Calculated properties

formula  case  functional  remark  result
bare Al(111)  surface Al atom (bonded to 9 Al, and to Cl of the adsorbate; 0.2 Å above the adsorbate-free surface's top heavy atom) beside the adsorbed product of the step AlCl3 → AlCl2* + Cl*, coverage 0.91 per nm²  PBEsol ΔSCF on r²SCAN+rVV10 geometries  its lab check passed, but had no case like this; the product may have lower forms  BE(Al 2p3/2) relative to the Fermi edge with single-line experimental calibration 73.08 eV; Al 2p3/2 core-level shift with respect to the substrate line 0.43 eV
clean (0001) face of Al$_{2}$O$_{3}$ in the alpha phase  surface Al atom (bonded to 5 O; 1.5 Å below the adsorbate-free surface's top heavy atom) beside intact adsorbed dicobalt hexacarbonyl tert-butylacetylene, coverage 0.73 per nm²  r²SCAN ΔSCF on r²SCAN+rVV10 geometries  its lab check passed, but had no case like this; its calibration, in a metal, may not carry over; a bond of the surface opens  BE(Al 2p3/2) relative to E$_{vac}$ of the surface prior to adsorption (single-line experimental calibration) 78.77 eV